Calculated properties

amorphous oxide of In and Ga in the atomic ratio 3:1, In atom (bonded to 6 O; to 5 O without the defect; 3.79 Å from the defect) at an O vacancy holding two H (charge 0; as two H on metals; the missing O was bonded to 3 In; nearest metals In at 1.9 Å, In at 2.1 Å, In at 2.1 Å, In at 3.7 Å and In at 3.7 Å); r2SCAN (remark: not checked against measurements; a learned potential made the glass; with the core hole its sign may differ); initial-state contribution to the In 1s binding energy shift from the average over In atoms in the defect-free film: 0.10 eV; In 1s binding energy shift without final-state effects, relative to the same atom in the absence of the defect: 0.05 eV
amorphous HfO2 with 6.7 OH groups per square nanometer, reaction O-H* + O-Hf(NMe2)3* → (O)2Hf(NMe2)2* + HNMe2 (later ligand exchange; following O-H* + Hf(NMe2)4 → O-Hf(NMe2)3* + HNMe2; the grafted Hf is bonded to one O and one OH of the surface), A = 1.19 nm² per surface cell; rev-vdW-DF2//r2SCAN+rVV10 (remark: r2SCAN+rVV10 missed its lab check on barriers; one patch of a glass that a learned potential made); activation barrier: 0.00 eV; Ea,rev (from adsorbed products): 0.72 eV; overall kinetic barrier for reaction and desorption (largest cumulative climb between any state and a later one): 0.55 eV
otherwise H-covered AlN(0001), reaction Mg(C5H5)2(g) + NH2* → NH(MgC5H5)* + C5H6(g) (exchange with a surface group; the two bonds swap partners) at a surface Al atom, H on three top atoms in four, a neighbouring Al bears H, 1.00 nm² cell; r2SCAN+rVV10 (remark: the surface rearranged as it relaxed); Mg-N bond length of the newly formed bond in the product: 2.04 angstrom
tetragonal Ga2Au2Sr (space group P4/nmm), DFT-r2SCAN optimised crystal structure; r2SCAN; ρ₀λ product along a (constant mean free path approximation): 10.7 ×10⁻¹⁶ Ω m²; ρλ along the c axis at constant λ: 31.3 ×10⁻¹⁶ Ω m²; ρ×λ figure of merit (constant mean free path, from the isotropic average of the conductivity tensor): 13.7 ×10⁻¹⁶ Ω m²
isolated Si adatom on Mo(110); transition-state theory on PBEsol with r2SCAN+rVV10's prefactor (remark: the same calculation in r2SCAN+rVV10 missed its lab check on barriers); per-path rate constant for hopping in the lowest-barrier direction at 25 °C: 1.5 s⁻¹; per-path rate constant for hopping in the lowest-barrier direction at 100 °C: 490 s⁻¹; per-path rate constant for hopping in the lowest-barrier direction at 250 °C: 360000 s⁻¹; per-path rate constant for hopping in the lowest-barrier direction at 400 °C: 1.4e+07 s⁻¹
Al(C2H5)3 adsorbed on Al-terminated γ-TiAl(110); r2SCAN+rVV10//rev-vdW-DF2 (remark: the same calculation in rev-vdW-DF2 missed its lab check; some starts fell apart, so it may be short-lived; the slab's lower magnetic state isn't used); adsorption energy E_ads (negative = bound): -1.34 eV; formation energy w.r.t. Al(s) + CH4(g) + H2(g): 3.54 eV
gas-phase dissociative electron attachment e⁻ + C6F5 → C6F4⁻ (SMILES Fc1c#cc(F)c(F)c1F) + F, parent molecule: pentafluorophenyl radical; B2GP-PLYP-D3(BJ)//ωB97X-D3(BJ) (remark: not checked against measurements); Eth (thermochemical, 0 K): 1.60 eV
aqueous conversion of [Ga(C3H10N2)(H2O)4]³⁺ (octahedral, singlet, ligand bound by 2 amine N) to [Ga(C3H11N2)(OH)(H2O)4]³⁺ (octahedral, singlet, ligand bound by 1 amine N, protonated at amine N), balanced by liquid water; ligand, in any protonation state: 1,3-diaminopropane; r2SCAN-D4/SMD//B3LYP-D4 with no outer waters (remark: not checked against measurements); standard Gibbs energy change (ΔG°, 25 °C): 2.3 kJ mol⁻¹
interstitial H near the interface of HfO2/SiO2 on Si(001), 6.5 Å into the Si from interface 1, the upper (001) face of Si against SiO2, bonded to 2 Si at charge +1, bonded to 1 Si at charge -1; HISS (remark: one site in one model; a metastable level in HSE06; its depth differs with its charge; the same calculation in HSE06 missed its lab check); (+1/0) charge transition level above the Si VBM: 1.16 eV
amorphous oxide of Ga and Zn in the atomic ratio 1:5, Zn atom (neighbours O at 1.93, 1.95 and 1.96 Å; nearest metal Ga at 2.67 Å; 4.94 Å from the defect) at an O vacancy holding one H (charge 0; as H on metal; the missing O was bonded to 1 Ga and 2 Zn; nearest metals Zn at 1.8 Å, Zn at 2.1 Å, Zn at 2.7 Å, Zn at 2.8 Å and Ga at 2.8 Å); HSE06 on r2SCAN geometries (remark: not checked against measurements; a learned potential made the glass; the structure isn't a minimum in HSE06; the isotropic part lacks core polarization; this form is never the stable one in HSE06); isotropic ⁶⁷Zn hyperfine coupling constant: 225 MHz; principal value of A(⁶⁷Zn) with the smallest magnitude: 214 MHz; intermediate-magnitude ⁶⁷Zn A-tensor principal component: 215 MHz; ⁶⁷Zn hyperfine coupling Azz (largest-magnitude principal value): 246 MHz
single Mo adatom on Ru(0001) with 0.25 ML Ga substituted into the top layer; r2SCAN+rVV10 (remark: not checked against measurements; the slab's magnetism may be an artefact; the added element's arrangement is assumed); hopping barrier along the easiest diffusion direction: 1.175 eV
Si–N bond-breaking reaction of Si(OH)3-NHSiH3 (a cluster representing silicon nitride) with F⁻ and NH4⁺ in water, extra explicit H2O: 3, etchant: 1 mol/L, preassociated, mechanism: associative; PBE0-D3(BJ)/SMD//B3LYP-D4 (remark: this method missed its lab check; in ωB97M-V/SMD it lies below a neighboring minimum, so is no barrier from that side); Gibbs free energy of TS3 (Si-N bond cleavage and H transfer) relative to the separated reactants at 25 °C: 19.3 kJ mol⁻¹
gaseous Sb(OH)2, name: dihydroxoantimony; ωB97M-V//ωB97X-D3(BJ); Sb 5p character of the added electron's orbital in the geometry-optimised anion: 93 %; O 2p character of the added electron's orbital in the geometry-optimised anion: 4 %; √⟨r²⟩ of the excess-electron orbital at the anion's equilibrium structure: 1.9 angstrom
AlN (wurtzite), Li content 16.7% and P content 16.7% of cation sites, 0 GPa, Al32Li8P8N48 quasirandom supercell, single configuration, one polar domain; r2SCAN (remark: not checked against measurements); elastic stiffness constant C11: 303 GPa; elastic stiffness constant C12: 97 GPa; elastic stiffness constant C13: 87 GPa; elastic stiffness constant C33: 262 GPa; elastic stiffness constant C44: 97 GPa
free pair of neutral nickel and tungsten atoms, lowest-lying state found, central collision (b = 0), energy in the centre-of-mass frame; scalar-relativistic CCSD(T) (remark: not checked against measurements; less sure, as one determinant describes the pair poorly); minimum internuclear distance at a collision energy of 300 eV: 0.850 angstrom
amorphous In-Ga-Zn oxide (In:Ga:Zn = 2:3:1), Ga atom (neighbours O at 1.81, 1.86, 1.86 and 1.88 Å; nearest metal In at 3.02 Å; 4.84 Å from the defect) at an O vacancy holding two H (charge +1; as H2; the missing O was bonded to 1 In, 2 Ga and 1 Zn; nearest metals Ga at 2.1 Å, Ga at 2.3 Å, In at 2.4 Å, Zn at 2.8 Å and Ga at 3.4 Å); LAK on r2SCAN geometries (remark: not checked against measurements; a learned potential made the glass; the isotropic part lacks core polarization; this form is never the stable one in HSE06); a_iso for ⁶⁹Ga: 89.0 MHz; smallest-magnitude principal value of the ⁶⁹Ga hyperfine tensor: 85.0 MHz; ⁶⁹Ga hyperfine tensor eigenvalue of second-largest magnitude: 85.0 MHz; largest-magnitude principal value of the ⁶⁹Ga hyperfine tensor: 98.0 MHz
the gas-phase ion-pair formation e⁻ + Ru(C6H6)(C4H6) → Ru(C6H6)⁻ + 1,3-C4H6⁺ + e⁻, ligand: butadiene; PBE0-D3(BJ)//ωB97X-D3(BJ) (remark: not checked against measurements); Eth (thermochemical, 0 K): 11.72 eV
one Pd atom on free-standing pristine graphene, at 4% biaxial tension; RPBE on r2SCAN+rVV10 geometries (remark: not checked against measurements); activation energy for penetration of the sheet from the site where it lands: 9.43 eV
H⁺ fragment ion production via e⁻ + CH2(SiH3)2 → SiH3CHSiH3 + H⁺ + 2e⁻ in the gas phase, parent molecule: 1,3-disilapropane; r2SCAN-D4//ωB97X-D3(BJ) (remark: not checked against measurements); Eth (thermochemical, 0 K): 17.60 eV
amorphous InGaZnO4, O atom (bonded to 2 Ga and 1 Zn at 1.81 to 1.94 Å), defect-free, quenched sample 7; r2SCAN with semicore states (remark: such values missed their lab check; a learned potential made the glass); ¹⁷O C_Q: 4.69 MHz
OH⁺ + V(OH) + 2e⁻ fragmentation channel of gas-phase V(OH)2 under electron impact; r2SCAN-D4//ωB97X-D3(BJ) (remark: not checked against measurements); Eth (thermochemical, 0 K): 18.05 eV
reactant complex of the gas-phase reaction Zr(N(CH3)2)4 + Si(OH)(NH2)3 → Zr(OSi(NH2)3)(N(CH3)2)3 + HN(CH3)2, singlet; second reactant: a molecular model of a silanol on nitride; surface modeled: silicon nitride; r2SCAN-D4//ωB97X-D3(BJ) (remark: not checked against measurements); enthalpy relative to the separated reactants at 298 K: -63.7 kJ mol⁻¹
interstitial H near the interface of amorphous Al2O3 on amorphous InGaZnO4, 5.2 Å into the amorphous Al2O3 from interface 2, bonded to 1 O at charge +1, bonded to 3 Al at charge -1; TASK (remark: one site in one model; its depth differs with its charge; the same calculation in HSE06 missed its lab check); U_eff (q = 0): -3.53 eV
a 3-atom In cluster on bare NiSi(010), in the setting Pnma, whose b is the shortest axis, lowest flat-lying form; r2SCAN+rVV10 (remark: the thin slab distorts; the surface is metastable, as it has a lower form); closest In···In contact within the cluster: 3.32 angstrom; minimum distance to surface Ni atoms: 2.58 angstrom; Bader charge transfer from the cluster to the support (positive when the cluster loses electrons): 1.11 e; total Hirshfeld spin moment of the cluster: 0.0 μ_B; adhesion energy relative to the free cluster frozen in its supported geometry (positive = bound): 7.60 eV